Calculated properties

## As2Ca2H4MgO10 (#2)
DFT (LDA) results
hole eff. mass (directional harmonic avg.): 3.211 m₀

## BaAl2ZrO6 (P4/mmm)
rSCAN results
hole eff. mass (directional harmonic avg.): 1.879 m₀

## O9TeW2 (#65), +3% shear deformation between [100] and [001]
SCAN results
hole eff. mass (directional harmonic avg.): 1.769 m₀

## GeSiC2 (P-4m2), -1.5% biaxial strain in the (001) plane
DFT (LDA) results
hole eff. mass (directional harmonic avg.): 0.428 m₀
E_strain: 6.649 meV/atom
mean in-plane normal stress in the tension-positive convention: -6.429 GPa

## ordered OsGe0.25Si0.75 (#146), biaxial ε_∥ = +1.5%, (11-20) plane
DFT (LDA) results
remark: doubtful
hole eff. mass (directional harmonic avg.): 0.889 m₀

## Sr2HfTiO6 (Amm2), +3% biaxial strain in the (001) plane, other dimensions held
BLYP+U results
remark: doubtful
hole eff. mass (directional harmonic avg.): 1.645 m₀

## BRbSe3 (#14), biaxial ε_∥ = +0.8%, (100) plane
r2SCAN+D3(BJ) results
hole eff. mass (directional harmonic avg.): 1.264 m₀

## NaYF4 (R-3m)
DFT-PBE results
remark: doubtful
hole eff. mass (directional harmonic avg.): 2.226 m₀